[LAK on r²SCAN geometries] amorphous In-Ga-Zn oxide (In:Ga:Zn = 1:4:1), O atom (bonded to 1 In, 1 Ga and 1 Zn; 3.09 Å from the defect) at interstitial H (charge -1; as a hydroxyl; nearest metals Ga at 2.3 Å, Zn at 2.6 Å, Ga at 2.6 Å, In at 2.8 Å and Zn at 2.9 Å) (remark: such values missed their lab check; a learned potential made the glass; metals trap two of the electrons, and in HSE06 such forms are almost never as stable as charge +1; includes a lasting rearrangement of the glass): ¹⁷O quadrupole coupling C_Q (eQV_zz/h) = 4.04 MHz
[HSE06 on r²SCAN geometries] glassy Ga₂O₃, O atom (neighbours Ga at 1.83 Å (which has 4 O), Ga at 1.88 Å (4 O), Ga at 2.02 Å (4 O); H at 2.23 Å; 2.1 Å from the defect) at an O vacancy holding one H (charge +1; as H on metal; the missing O was bonded to 3 Ga; nearest metals Ga at 1.7 Å, Ga at 1.9 Å, Ga at 2.3 Å, Ga at 3.0 Å and Ga at 3.7 Å) (remark: such values missed their lab check; a learned potential made the glass): ¹⁷O quadrupole coupling C_Q (eQV_zz/h) = 5.36 MHz, EFG tensor asymmetry = 0.37
[HSE06 on r²SCAN geometries] amorphous ternary oxide containing indium and zinc in a mole ratio of 5 to 1, O atom (bonded to 3 In and 1 Zn; to 2 In and 2 Zn without the defect; 3.41 Å from the defect) at interstitial H (charge -1; as a hydroxyl; nearest metals Zn at 2.3 Å, Zn at 2.6 Å, In at 2.7 Å, In at 2.7 Å and In at 3.0 Å) (remark: such values missed their lab check; a learned potential made the glass; it may ionize in a larger cell; metals trap two of the electrons, and in HSE06 such forms are almost never as stable as charge +1; includes a lasting rearrangement of the glass): ¹⁷O quadrupole coupling C_Q (eQV_zz/h) = 3.77 MHz
[r²SCAN] low-density amorphous InGaZnO₄ (5.24 g/cm³), O atom (bonded to 2 In, 1 Ga and 1 Zn; 2.73 Å from the defect) at an O vacancy with one H 3.1 Å away (charge -1; as H on metal; the missing O was bonded to 1 In, 2 Ga and 1 Zn; the metals nearest to the vacant site are Zn at 1.6 Å, In at 2.0 Å, Ga at 2.3 Å, In at 3.2 Å and Ga at 3.4 Å) (remark: such values missed their lab check; a learned potential made the glass; it may ionize in a larger cell; metals trap two of the electrons, and in HSE06 such forms are almost never as stable as charge +1): ¹⁷O quadrupole coupling C_Q (eQV_zz/h) = 2.76 MHz, EFG tensor asymmetry = 0.69